Calculations on tetragonal Ru$_5$Si$_4$Zr in P4/mmm, No. 123 with DFT (PBEsol) yield a volume per atom of 13 Å3/atom.